* Na$_5$TlF$_8$ (Immm): HSE theoretical min. direct gap 5.53 eV